DFT results

At the r²SCAN level, interstitial Na in amorphous Ga2O3 (q = +1, mean over supercells) (remark: not checked against measurements; a learned potential made the glass) shows a barrier for 10 Å migration out of its deepest site of 2.61 eV.

According to PBEsol on r2SCAN geometries, interstitial Al in amorphous Ta3N5 (q = +3, mean over supercells) (remark: not checked against measurements; a learned potential made the glass; a lower path may be missing) has a barrier for 10 Å migration out of its deepest site of 2.85 eV.

According to r²SCAN, an interstitial Al atom in hydrogenated amorphous silicon containing 10 at.% hydrogen (q = +1, mean over supercells) (remark: not checked against measurements; a learned potential made the glass; a saddle is unconfirmed) has a barrier for 10 Å migration out of its deepest site of 2.26 eV.

According to r2SCAN+rVV10 on r2SCAN geometries, a single Ca impurity atom in amorphous BN with sp² bonding (q = 0, mean over supercells) (remark: not checked against measurements; the glass is a bond-switching model; the guest binds to a flaw of the glass in some cells; a lower path may be missing) has a barrier for 10 Å migration out of its deepest site of 3.05 eV.

According to DD-PBE0 on r2SCAN geometries, interstitial Mg in amorphous GeO2 (q = +2, mean over supercells) (remark: not checked against measurements; a learned potential made the glass) has a barrier for 10 Å migration out of its deepest site of 1.58 eV.

At the r²SCAN level, interstitial Li in amorphous Zn2SiO4 (q = +1, mean over supercells) (remark: not checked against measurements; a learned potential made the glass; a lower path may be missing) shows a barrier for 10 Å migration out of its deepest site of 1.13 eV.

At the DD-PBE0 on r2SCAN geometries level, interstitial La in amorphous SiOCN containing 11% H (q = +1, mean over supercells) (remark: not checked against measurements; the glass is a bond-switching model; a lower path may be missing) shows a barrier for 10 Å migration out of its deepest site of 4.01 eV.

According to DD-PBE0 on r2SCAN geometries, an extra Ni atom in amorphous CaMgSi2O6 (charge 0, mean over cells) (remark: not checked against measurements; a learned potential made the glass; an electronic state is unsure) has a barrier for 10 Å migration out of its deepest site of 2.05 eV.

At the DD-PBE0 on r2SCAN geometries level, a single Mg impurity atom in low-density glassy SiO2 (q = +2, mean over supercells) (remark: not checked against measurements; the glass is a bond-switching model) shows a barrier for 10 Å migration out of its deepest site of 1.26 eV.

At the HSE06 on r2SCAN geometries level, an extra Al atom in amorphous Y2O3 (charge +3, mean over cells) (remark: not checked against measurements; a learned potential made the glass; may be too low, as a lower state was found) shows a barrier for 10 Å migration out of its deepest site of 3.79 eV.

At the r2SCAN+rVV10 on r2SCAN geometries level, an excess Al atom in a SiC:H dielectric with 42% H (q = 0, mean over supercells) (remark: not checked against measurements; the glass is a bond-switching model) shows a barrier for 10 Å migration out of its deepest site of 2.90 eV.

According to HSE06 on r2SCAN geometries, an interstitial Mo impurity in carbon-doped silicon oxide (SiCOH) with 2 CH3 per 3 Si (q = +1, mean over supercells) (remark: not checked against measurements; the glass is a bond-switching model; an electronic state is unsure; a lower path may be missing; a saddle is unconfirmed) has a barrier for 10 Å migration out of its deepest site of 1.90 eV.